First-principles data

## tetragonal Al2CuNb (#123)
r2SCAN results
volume per atom: 15 Å^3/atom

## orthorhombic BiPbNa (#36)
r²SCAN+rVV10 results
Pb 6s electron count per atom (filled states): 1.8
occupied Pb 6s band centre relative to EF: -8.40 eV
Pb 6p electron count per atom (filled states): 2.4
occupied Pb 6p band centre relative to EF: -2.51 eV
Bi 6s electron count per atom (filled states): 1.8
occupied Bi 6s band centre relative to EF: -10.83 eV

## tetragonal Sn3Ge (#115)
r2SCAN results
mean Bader basin volume V_Bader of Sn: 33.0 Å^3
mean Bader basin volume V_Bader of Ge: 29.2 Å^3

## hexagonal GaPtPdLa (#187)
r2SCAN results
Pt 5d electron count per atom (filled states): 9.0
occupied Pt 5d band centre relative to EF: -3.54 eV
Ga 4s electron count per atom (filled states): 1.2
occupied Ga 4s band centre relative to EF: -7.01 eV
Ga 4p electron count per atom (filled states): 2.1
occupied Ga 4p band centre relative to EF: -3.24 eV